With r2SCAN+rVV10 with dielectric-dependent hybrid r2SCAN band edges, we obtain for F-43m CuI(100) on P-4m2 InGaAs2(001) [zincblende (100)], fit 4 (remark: not checked against measurements) a barrier height for holes going from CuI to InGaAs2 of -0.05 eV and a barrier height for electrons going from InGaAs2 to CuI of 2.30 eV. With r2SCAN+rVV10, we obtain for Pm-3m Cu3Au(100) on P-3m1 HfS2(0001) (remark: this method failed a lab check: work of separation) a work of separation of 1.16 J/m2. With r2SCAN with HSE06 band edges, we obtain for a NbAu2 contact to Si(111) (remark: this method failed its lab check) an n-type barrier height of 0.55 eV and a p-type barrier height of 0.57 eV. With r²SCAN, we obtain for Hf3La on amorphous Al2O3 (remark: a learned potential made the glass) a work function of the separated electrode of 2.745 eV and an unrelaxed work of separation of 2.812 J/m2. With r2SCAN+rVV10, we obtain for a film of orthorhombic Ni2Si(001) on P-Ti3AlC(110) a work of separation of 4.82 J/m2, a minimum interfacial distance of 2.14 angstrom and a ΔΦ (Ni2Si relative to Ti3AlC) of 1.19 eV. With HSE06 + spin-orbit coupling, we obtain for an InxAl1−xP (x = 0.0625)/In0.1875Al0.8125As0.4375P0.5625 heterostructure, (110) orientation, at the in-plane lattice constant of AlAs0.625P0.375 a barrier height for electrons going from In0.0625Al0.9375P to In0.1875Al0.8125As0.4375P0.5625 of 0.119 eV, a barrier height for holes going from In0.0625Al0.9375P to In0.1875Al0.8125As0.4375P0.5625 of -0.289 eV, a theoretical Eg(In0.0625Al0.9375P) of 2.140 eV and a theoretical Eg(In0.1875Al0.8125As0.4375P0.5625) of 1.970 eV. With r2SCAN+rVV10, we obtain for Pm-3m ScAl3(100) on Fm-3m MgS(100) a minimum interfacial distance of 2.68 angstrom and an interfacial dipole shift of 0.58 eV. With r2SCAN with HSE06 band edges, we obtain for a TiNi2Ga contact to β-Ga2O3(100) (remark: this method failed its lab check) an n-type barrier height of 0.14 eV and a p-type barrier height of 4.05 eV. Calculations on a PbZrxSn1−xO3 (x = 0.25)/SrHfxSn1−xO3 (x = 0.75) heterostructure, (001) orientation, at the in-plane lattice constant of KTaO3 with a dielectric-dependent hybrid + spin-orbit coupling yield a barrier height for holes going from PbZr0.25Sn0.75O3 to SrHf0.75Sn0.25O3 of 1.091 eV, a theoretical Eg(PbZr0.25Sn0.75O3) of 3.321 eV and a theoretical Eg(SrHf0.75Sn0.25O3) of 6.822 eV. Calculations on a ZrPt3 contact to 3C-SiC(110) with r²SCAN yield a γ_int of 1.55 J/m2. With r²SCAN, we obtain for a Nb3Sb contact to Ge(110) a γ_int of 0.68 J/m2. Calculations on an AlAs/Ge1−xSnx (x = 0.03125) heterostructure, (110) orientation, at the in-plane lattice constant of GaAs with HSE06 + spin-orbit coupling yield a barrier height for holes going from AlAs to Ge0.96875Sn0.03125 of -1.334 eV, a theoretical Eg(AlAs) of 1.969 eV and a theoretical Eg(Ge0.96875Sn0.03125) of 0.579 eV.